First-principles data

We ran r2SCAN on HfNiAl3 (Pnma) and found that its interband ε<sub>2</sub> averaged over 800–2500 nm is 33. When tetragonal CaIr<sub>2</sub>AlSi (P4/nmm, tetragonal) is calculated with r2SCAN, the interband ε<sub>2</sub> averaged over 800–2500 nm is 32. When MgMo2Ir3 (P4/mmm) is calculated with r2SCAN, the interband ε<sub>2</sub> averaged over 800–2500 nm is 37. When orthorhombic Mg<sub>2</sub>NiRuSb<sub>2</sub> (Ibam, orthorhombic) is calculated with r2SCAN, the interband ε<sub>2</sub> averaged over 800–2500 nm is 20. When rhombohedral Ca<sub>2</sub>Au<sub>15</sub>Sb<sub>2</sub> (R-3m, rhombohedral) is calculated with r2SCAN, the interband ε<sub>2</sub> averaged over 800–2500 nm is 48. When tetragonal Zr<sub>2</sub>Pt<sub>2</sub>In (P4<sub>2</sub>/mnm, tetragonal) is calculated with r2SCAN, the interband ε<sub>2</sub> averaged over 800–2500 nm is 38. We ran r2SCAN on orthorhombic LaRh<sub>3</sub>Si<sub>2</sub> (Imma, orthorhombic) and found that its interband ε<sub>2</sub> averaged over 800–2500 nm is 32. We ran r2SCAN on orthorhombic SrCaCuSi<sub>3</sub> (Fmmm, orthorhombic) and found that its interband ε<sub>2</sub> averaged over 800–2500 nm is 13. We ran r2SCAN on tetragonal Y<sub>4</sub>Rh<sub>2</sub>Pd (I-42d, tetragonal) and found that its interband ε<sub>2</sub> averaged over 800–2500 nm is 36. When tetragonal LaAuZnAl<sub>2</sub> (I-4m2, tetragonal) is calculated with r2SCAN, the interband ε<sub>2</sub> averaged over 800–2500 nm is 24. When PdAgAuSn2 (P4/nmm) is calculated with r2SCAN, the interband ε<sub>2</sub> averaged over 800–2500 nm is 59. We ran r2SCAN+rVV10 on Sr2ZnP (Amm2) and found that its interband ε<sub>2</sub> averaged over 800–2500 nm is 4.5. When Zr3Al2 (P42/mnm) is calculated with r2SCAN, the interband ε<sub>2</sub> averaged over 800–2500 nm is 32. When tetragonal Sc<sub>2</sub>CoAl<sub>4</sub>Si<sub>2</sub> (I4/mmm, tetragonal) is calculated with r2SCAN, the interband ε<sub>2</sub> averaged over 800–2500 nm is 24. We ran r2SCAN on Au4In3Sn (I4/mmm) and found that its interband ε<sub>2</sub> averaged over 800–2500 nm is 34. When trigonal Mg<sub>2</sub>NbRh<sub>3</sub> (P-3m1, trigonal) is calculated with r2SCAN, the interband ε<sub>2</sub> averaged over 800–2500 nm is 48.